GGA-PBEsol predicts that the (100) surface of tetragonal Eu1 Sn2 Zn2 [P4/nmm] (d_slab = 9.1 Å) has a surface energy of 0.69 J/m².
HSE predicts that the (11-20) surface of rhombohedral Au6 Ge1 Sr1 [R-3m] (d_slab = 13.7 Å) (remark: doubtful: it includes the strain energy of another functional's geometry) has a surface energy of 0.72 J/m².
r²SCAN+SOC gives the (001) surface of monoclinic Ba2 Li3 N4 Nb1 [C2/c] (d_slab = 14.3 Å) (remark: doubtful: it includes the strain energy of another functional's geometry) a surface energy of 0.93 J/m².
r²SCAN predicts that the (11-20) surface of hexagonal La2O2S (d_slab = 8.0 Å) has a surface energy of 0.99 J/m².